compound	case	functional	remark	result
the aqueous cleavage of the Si-Ge bond of SiF3-Ge(SiH3)3 (a cluster model of SiGe) by F⁻	3 further explicit waters, etchant at 1 mol/L, associative path	ωB97M-V/SMD//B3LYP-D4	this method missed its lab check	G(first intermediate, adduct) − G(separated reactants) at 25 °C -26.5 kJ/mol; Gibbs energy of the Si–O bond-forming transition state (TS2) at 25 °C measured from the reactants at infinite separation -11.0 kJ/mol; ΔG(IM2) relative to isolated reactants (adduct, T = 25 °C) -20.9 kJ/mol; ΔG‡ for Si-Ge bond cleavage via TS3 measured from the separated reactants at 25 °C -9.1 kJ/mol; Gibbs free energy of intermediate 3 (bond cleaved, new group on the central atom) relative to the separated reactants at 25 °C -18.9 kJ/mol; free energy of intermediate INT4 relative to the separated reactants, cleaved bond and new group on the reacting centre, 25 °C -15.0 kJ/mol
Si-O bond cleavage in Si(OH)2F-OH by H3PO4 in aqueous solution	3 further explicit waters, etchant at 1 mol/L, associative path	ωB97M-V/SMD//B3LYP-D4	this method missed its lab check	G(first intermediate, adduct) − G(separated reactants) at 25 °C 24.6 kJ/mol
the aqueous cleavage of the Ge-O bond of GeF3-OSiH3 (a cluster model of SiGe's oxide) by acid hydrolysis with H3O⁺	3 further explicit waters, etchant at 1 mol/L, associative path	LC-ωPBE-D3(BJ)/SMD//B3LYP-D4	this method missed its lab check	G(first intermediate, adduct) − G(separated reactants) at 25 °C 23.6 kJ/mol; Gibbs energy of the Ge–O bond-forming transition state (TS2) at 25 °C measured from the reactants at infinite separation 24.8 kJ/mol; ΔG(IM2) relative to isolated reactants (adduct, T = 25 °C) 1.4 kJ/mol; ΔG(separated reactants → H-transfer TS3) at 25 °C 17.9 kJ/mol; ΔG(separated reactants → adduct IM3) at 25 °C 2.2 kJ/mol; ΔG for forming the fourth intermediate, an adduct, from the isolated reactants at 25 °C 8.8 kJ/mol
aqueous cleavage of the Si-O bond of Si(OSiH3)2(CH3)-OSiH3 (a cluster model of a low-k organosilicate) by water (helped by F⁻)	3 further explicit waters, etchant at 1 mol/L, associative path	LC-ωPBE-D3(BJ)/SMD//B3LYP-D4	this method missed its lab check	G(first intermediate, adduct) − G(separated reactants) at 25 °C 66.8 kJ/mol; ΔG(TS2, 2 H transfers) vs. separated reactants at 25 °C 93.7 kJ/mol; ΔG(IM2) relative to isolated reactants (adduct, T = 25 °C) 82.7 kJ/mol; Gibbs energy ΔG at 25 °C of transition state 3 (silicon–oxygen bond cleavage accompanied by hydrogen transfer) referenced to infinitely separated reactants 84.0 kJ/mol